{"compound": "cubic Ni", "space_group": "Fm-3m", "system": "ledge along [010] on the (100)-oriented surface, obtained from the unreconstructed stepped (701) surface with single-layer steps and 12.1 Å terraces", "method": "RPBE on rescaled PBEsol geometries", "remark": "the same calculation in r2SCAN+rVV10 missed its lab check", "E_step per period along the step [meV]": 313, "formation energy per unit length of step edge [meV/Å]": 88.0}
{"compound": "Co", "space_group": "P63/mmc", "system": "close-packed steps (A and B in turn) on the (0001) surface, unreconstructed, one layer high, from the vicinal (0 1 -1 10) surface with terraces 10.6 Å wide, mean of two alternating steps", "method": "DFT (PBEsol)", "remark": "the same calculation in r2SCAN+rVV10 missed its lab check", "E_step per period along the step [meV]": 478, "formation energy per unit length of step edge [meV/Å]": 195.0}
{"compound": "TiN", "space_group": "Fm-3m", "system": "open step along [11-2] on the Ti-ended (111) surface, unreconstructed, one layer high, from the vicinal (243) surface with terraces 8.9 Å wide, second lowest-energy edge termination in PBEsol at midway chemical potentials, whose least coordinated atom is Ti with 2 neighbours, stoichiometric", "method": "r2SCAN+rVV10 on rescaled PBEsol geometries", "remark": "this method missed its lab check; run without spin, though a magnetic state lies lower; the unreconstructed terrace may be unstable against steps", "E_step per period along the step [meV]": 696, "formation energy per unit length of step edge [meV/Å]": 134.1}